Computed values

CaCuO2 in P4/mmm, Sc substituting for Cu, 1 in 8 by r2SCAN meta-GGA => lattice parameter a 3.884 Å, c-axis lattice parameter 3.147 Å, average distance from the impurity site to the 4 nearest atoms 1.990 Å, per-atom volume change ΔV/V0 2.109 %
CrNbCN in R3m, (11-20) surface, 7.6 Å film by r2SCAN meta-GGA => density of states within about 0.2 eV of the Fermi energy 0.293 states/eV per atom, spin polarisation in the vicinity of the Fermi level 34.10 %, largest local spin magnetic moment μ_spin 2.900 μ_B
AuIn2SnBi in P3m1, trigonal, (11-20) slab, film 6.8 angstroms in thickness by r2SCAN meta-GGA => WF 4.00 eV
TiPtCuAl in F-43m, cubic by r2SCAN+SOC => formation energy per atom -0.77 eV/atom